Mn$_{5}$NaBr$_{12}$ (C2/m, No. 12) / r2SCAN+U+rVV10 / mean Bader basin volume (Na) 8.9 Å³ / mean Bader basin volume (Mn) 11.9 Å³ / mean Bader basin volume (Br) 34.8 Å³
NdCeCs$_{2}$S$_{4}$ (P$\bar{3}$m1, No. 164) / r2SCAN+rVV10 / mean Bader basin volume (Cs) 36.8 Å³ / mean Bader basin volume (Ce) 20.7 Å³ / mean Bader basin volume (Nd) 19.6 Å³ / mean Bader basin volume (S) 33.7 Å³
Rh2HfIn (Fm-3m) / DFT-r2SCAN / mean Bader basin volume (Rh) 19.2 Å³ / mean Bader basin volume (Hf) 12.8 Å³ / mean Bader basin volume (In) 15.6 Å³
Y$_{4}$CO$_{3}$ (P2/c, No. 13) / DFT-r2SCAN / mean Bader basin volume (Y) 13.9 Å³ / mean Bader basin volume (C) 18.3 Å³ / mean Bader basin volume (O) 14.0 Å³
La$_{6}$Ge$_{3}$TeS$_{2}$ (C2/m, No. 12) / r2SCAN+rVV10 / mean Bader basin volume (La) 23.8 Å³ / mean Bader basin volume (Ge) 36.4 Å³ / mean Bader basin volume (Te) 40.4 Å³ / mean Bader basin volume (S) 32.0 Å³
Rh2InSn2 (Pmmn) / DFT-r2SCAN / mean Bader basin volume (Rh) 19.4 Å³ / mean Bader basin volume (In) 17.5 Å³ / mean Bader basin volume (Sn) 20.4 Å³
Rb3Ac2USe6 (C2/m) / r2SCAN+rVV10 / mean Bader basin volume (Rb) 29.4 Å³ / mean Bader basin volume (Ac) 26.2 Å³ / mean Bader basin volume (U) 23.5 Å³ / mean Bader basin volume (Se) 42.1 Å³
Rb2KRuOF5 (I4mm) / DFT-r2SCAN / mean Bader basin volume (Rb) 26.9 Å³ / mean Bader basin volume (K) 17.2 Å³ / mean Bader basin volume (Ru) 11.0 Å³ / mean Bader basin volume (O) 17.0 Å³ / mean Bader basin volume (F) 15.8 Å³
K2Pt(CN)4Br2 (P21/c) / DFT-r2SCAN / mean Bader basin volume (K) 21.2 Å³ / mean Bader basin volume (Pt) 14.9 Å³ / mean Bader basin volume (C) 10.6 Å³ / mean Bader basin volume (N) 22.4 Å³ / mean Bader basin volume (Br) 39.3 Å³
VGd$_{4}$O$_{4}$Se$_{4}$ (C2/m, No. 12) / DFT-r2SCAN / mean Bader basin volume (Gd) 15.6 Å³ / mean Bader basin volume (V) 9.0 Å³ / mean Bader basin volume (O) 12.0 Å³ / mean Bader basin volume (Se) 33.4 Å³
InAuAg$_{2}$ (F$\bar{4}$3m, No. 216) / DFT-r2SCAN / mean Bader basin volume (Ag) 17.4 Å³ / mean Bader basin volume (Au) 21.6 Å³ / mean Bader basin volume (In) 17.2 Å³
Zn$_{2}$ZrGe$_{2}$ (Cmcm, No. 63) / DFT-r2SCAN / mean Bader basin volume (Zr) 14.5 Å³ / mean Bader basin volume (Zn) 14.1 Å³ / mean Bader basin volume (Ge) 20.1 Å³
WK$_{4}$O$_{5}$ (P$\bar{1}$, No. 2) / DFT-r2SCAN / mean Bader basin volume (K) 19.8 Å³ / mean Bader basin volume (W) 10.4 Å³ / mean Bader basin volume (O) 17.5 Å³
Mg23Ga6 (Fm-3m) / DFT-r2SCAN / mean Bader basin volume (Mg) 13.8 Å³ / mean Bader basin volume (Ga) 53.5 Å³
UPt$_{3}$Rb$_{2}$S$_{6}$ (Fmmm, No. 69) / DFT-r2SCAN / mean Bader basin volume (Rb) 28.4 Å³ / mean Bader basin volume (Pt) 21.6 Å³ / mean Bader basin volume (U) 18.8 Å³ / mean Bader basin volume (S) 27.3 Å³
Mg$_{2}$Ca$_{13}$ (P$\bar{1}$, No. 2) / DFT-r2SCAN / mean Bader basin volume (Ca) 33.5 Å³ / mean Bader basin volume (Mg) 75.9 Å³
zinc-blende InN / DFT-r2SCAN / mean Bader basin volume (In) 15.6 Å³ / mean Bader basin volume (N) 15.6 Å³
Cu$_{2}$RhCa$_{6}$ (P2$_{1}$/c, No. 14) / DFT-r2SCAN / mean Bader basin volume (Ca) 20.6 Å³ / mean Bader basin volume (Rh) 45.8 Å³ / mean Bader basin volume (Cu) 48.7 Å³
monoclinic penkvilksite (Na$_{2}$TiSi$_{4}$O$_{11}$·2H$_{2}$O) / DFT-r2SCAN / mean Bader basin volume (Na) 8.2 Å³ / mean Bader basin volume (Ti) 6.8 Å³ / mean Bader basin volume (H) 1.9 Å³ / mean Bader basin volume (Si) 2.8 Å³ / mean Bader basin volume (O) 16.7 Å³
TiNiBi$_{2}$O$_{6}$ (R3, No. 146) / r2SCAN+U / mean Bader basin volume (Bi) 17.6 Å³ / mean Bader basin volume (Ni) 8.8 Å³ / mean Bader basin volume (Ti) 6.9 Å³ / mean Bader basin volume (O) 12.3 Å³
Pb2CdUO6 (P21/c) / DFT-r2SCAN / mean Bader basin volume (Pb) 21.3 Å³ / mean Bader basin volume (Cd) 14.5 Å³ / mean Bader basin volume (U) 14.0 Å³ / mean Bader basin volume (O) 13.8 Å³
Nb4AlC3 (P63/mmc) / DFT-r2SCAN / mean Bader basin volume (Nb) 12.8 Å³ / mean Bader basin volume (Al) 18.6 Å³ / mean Bader basin volume (C) 11.3 Å³
K2H2Se (C2/c) / DFT-r2SCAN / mean Bader basin volume (K) 22.9 Å³ / mean Bader basin volume (H) 9.4 Å³ / mean Bader basin volume (Se) 49.5 Å³
C$_{24}$H$_{46}$Cl$_{2}$P$_{2}$Pt (P$\bar{1}$, No. 2) / r2SCAN+rVV10 / mean Bader basin volume (Pt) 22.9 Å³ / mean Bader basin volume (C) 8.6 Å³ / mean Bader basin volume (P) 9.4 Å³ / mean Bader basin volume (H) 6.6 Å³ / mean Bader basin volume (Cl) 31.1 Å³
FeNa$_{3}$B$_{4}$O$_{9}$ (P2$_{1}$/m, No. 11) / r2SCAN+U / mean Bader basin volume (Na) 8.6 Å³ / mean Bader basin volume (Fe) 9.6 Å³ / mean Bader basin volume (B) 1.4 Å³ / mean Bader basin volume (O) 15.8 Å³
CrNi12Ge3 (P4/mmm) / DFT-r2SCAN / mean Bader basin volume (Cr) 9.6 Å³ / mean Bader basin volume (Ni) 10.8 Å³ / mean Bader basin volume (Ge) 12.3 Å³
PaY$_{2}$Cs$_{2}$Se$_{6}$ (C2/m, No. 12) / r2SCAN+rVV10 / mean Bader basin volume (Cs) 38.6 Å³ / mean Bader basin volume (Y) 15.3 Å³ / mean Bader basin volume (Pa) 21.4 Å³ / mean Bader basin volume (Se) 39.0 Å³
Pt$_{6}$Sc$_{2}$B (R$\bar{3}$m, No. 166) / DFT-r2SCAN / mean Bader basin volume (Sc) 9.7 Å³ / mean Bader basin volume (Pt) 18.8 Å³ / mean Bader basin volume (B) 5.1 Å³
Zn$_{20}$Rh$_{2}$Dy (Fd$\bar{3}$m, No. 227) / DFT-r2SCAN / mean Bader basin volume (Dy) 16.3 Å³ / mean Bader basin volume (Rh) 17.2 Å³ / mean Bader basin volume (Zn) 14.7 Å³
LaSr$_{3}$P$_{3}$ (P2$_{1}$3, No. 198) / r2SCAN+rVV10 / mean Bader basin volume (Sr) 19.6 Å³ / mean Bader basin volume (La) 23.9 Å³ / mean Bader basin volume (P) 36.9 Å³
TaCa$_{2}$Li$_{3}$Se$_{6}$ (C2/m, No. 12) / DFT-r2SCAN / mean Bader basin volume (Li) 4.1 Å³ / mean Bader basin volume (Ca) 13.4 Å³ / mean Bader basin volume (Ta) 13.5 Å³ / mean Bader basin volume (Se) 36.1 Å³
SnCuF$_{5}$ (C2/c, No. 15) / DFT-r2SCAN / mean Bader basin volume (Cu) 13.3 Å³ / mean Bader basin volume (Sn) 9.9 Å³ / mean Bader basin volume (F) 16.0 Å³